DFT results

[HSE06-D3(BJ)//r2SCAN+rVV10] OH-terminated amorphous HfO2 (6.7 OH nm⁻²), (cyclopentadienyl)tris(dimethylamido)hafnium adsorbed on a full inhibitor layer of 2,2,6,6-tetramethyl-3,5-heptanedione (enol) (bound by Hthd + OH* → C11H19O2* + H2O; 1.7 per nm²), less one molecule per cell,, cell footprint 1.19 nm² (remark: not checked against measurements; one patch of a glass that a learned potential made): molecular adsorption energy (negative if bound) = -1.34 eV
[rev-vdW-DF2//r2SCAN+rVV10] bare molybdenum(110), trimethylgallium adsorbed on a full inhibitor layer of (dimethylamino)trimethylsilane (bound by SiMe3(NMe2) → SiC5H14N* + ½ H2; 2.0 per nm²), cell footprint 1.54 nm² (remark: not checked against measurements; it binds more strongly between the inhibitors): molecular adsorption energy (negative if bound) = -0.35 eV
[rev-vdW-DF2//r2SCAN+rVV10] OH-terminated amorphous Al2O3 (7.2 OH nm⁻²), bis(ethylbenzene)molybdenum adsorbed on a full inhibitor layer of (dimethylamino)trimethylsilane (bound by SiMe3(NMe2) + H* → SiC3H9* + C2H7N; 2.7 per nm²), less one molecule per cell,, cell footprint 1.11 nm² (remark: not checked against measurements; crowded by its periodic images; one patch of a glass that a learned potential made; the slab has a lower form): molecular adsorption energy (negative if bound) = -0.83 eV
[HSE06-D3(BJ)//r2SCAN+rVV10] amorphous SiO2 with 4.1 OH per nm², PCl3 adsorbed, 1.45 nm² cell (remark: not checked against measurements; one patch of a glass that a learned potential made; the slab has a lower form): molecular adsorption energy (negative if bound) = -0.75 eV
[optB88-vdW//r2SCAN+rVV10] bare copper(111), tetrakis(dimethylamido)hafnium adsorbed on a full inhibitor layer of 3-hexyne (bound by hexyne → C6H9* + ½ H2; 2.7 per nm²), less one molecule per cell,, cell footprint 1.48 nm² (remark: not checked against measurements): molecular adsorption energy (negative if bound) = -1.08 eV
[rev-vdW-DF2//r2SCAN+rVV10] amorphous Si3N4 with 4.3 NH2 and 4.3 NH per nm², bis(ethylcyclopentadienyl)ruthenium adsorbed on a full inhibitor layer of CF3COOH (bound by CF3COOH + NH2* → C2O2F3* + NH3; 3.4 per nm²), 1.16 nm² cell (remark: not checked against measurements; one patch of a glass that a learned potential made; the slab has a lower form): molecular adsorption energy (negative if bound) = -0.57 eV
[rev-vdW-DF2//r2SCAN+rVV10] Si(100)-(2×1) with two H per dimer, one on each dimer atom, Mo(CO)6 adsorbed, cell footprint 1.18 nm² (remark: not checked against measurements): molecular adsorption energy (negative if bound) = -0.36 eV
[r2SCAN+rVV10] bare TiN(100), trimethylaluminium adsorbed, 1.16 nm² cell (remark: not checked against measurements): molecular adsorption energy (negative if bound) = -2.16 eV
[optB88-vdW//r2SCAN+rVV10] pristine C54-TiSi2(001), (1,3-cyclohexadiene)(p-cymene)ruthenium adsorbed, cell footprint 1.57 nm² (remark: not checked against measurements; the adsorbed molecule has a nearly broken bond; the slab has a lower form): molecular adsorption energy (negative if bound) = -2.92 eV
[rev-vdW-DF2//r2SCAN+rVV10] bare W(110), MoCl5 adsorbed on a full inhibitor layer of tris(dimethylamino)(methyl)silane (bound by SiMe(NMe2)3 → SiC5H15N2* + C2H6N*; 1.3 per nm²), 1.48 nm² cell (remark: not checked against measurements; the inhibitors move aside, over an unknown barrier): molecular adsorption energy (negative if bound) = -2.88 eV
[r2SCAN+rVV10] bare ruthenium(0001), tetrakis(dimethylamido)hafnium adsorbed on a full inhibitor layer of acetic acid (bound by AcOH → C2H3O2* + ½ H2; 7.6 per nm²), cell footprint 1.57 nm² (remark: not checked against measurements): molecular adsorption energy (negative if bound) = -0.59 eV
[optB88-vdW//r2SCAN+rVV10] amorphous Ta2O5 with 4.7 OH per nm², HfCl4 adsorbed on a full inhibitor layer of acetylacetone (enol) (bound by Hacac + OH* → C5H7O2* + H2O; 3.1 per nm²), 1.27 nm² cell (remark: not checked against measurements; one patch of a glass that a learned potential made; the slab has a lower form): molecular adsorption energy (negative if bound) = -1.79 eV
[r2SCAN+rVV10] OH-terminated amorphous TiO2 (4.1 OH nm⁻²), tricarbonyl(trimethylenemethane)ruthenium adsorbed on a full inhibitor layer of butylphosphonic acid (bound by BuPO3H2 + OH* → PC4H10O3* + H2O; 3.4 per nm²), less one molecule per cell,, cell footprint 1.46 nm² (remark: not checked against measurements; a better pose may have been missed; one patch of a glass that a learned potential made; the reference layer relaxed to a lower form): molecular adsorption energy (negative if bound) = -0.54 eV
[optB88-vdW//r2SCAN+rVV10] bare Pt(111), pyridine adsorbed, 1.07 nm² cell (remark: not checked against measurements; its electronic state is in doubt): molecular adsorption energy (negative if bound) = -1.42 eV
[HSE06-D3(BJ)//r2SCAN+rVV10] a-Si2N2O (NH2: 1.7 nm⁻², OH: 3.4 nm⁻², NH: 3.4 nm⁻²), HfCl4 adsorbed on a full inhibitor layer of (dimethylamino)trimethylsilane (bound by SiMe3(NMe2) + H* → SiC3H9* + C2H7N; 2.5 per nm²), less one molecule per cell,, cell footprint 1.18 nm² (remark: not checked against measurements; one patch of a glass that a learned potential made; the slab has a lower form): molecular adsorption energy (negative if bound) = -1.25 eV
[rev-vdW-DF2//r2SCAN+rVV10] hydroxylated monoclinic ZrO2(-111) facet bearing 4.5 bridging OH groups per square nanometer, tricarbonyl(trimethylenemethane)ruthenium adsorbed on a full inhibitor layer of butylphosphonic acid (bound by BuPO3H2 + OH* → PC4H10O3* + H2O; 4.5 per nm²), less one molecule per cell,, cell footprint 1.33 nm² (remark: not checked against measurements; the reference layer relaxed to a lower form): molecular adsorption energy (negative if bound) = -0.46 eV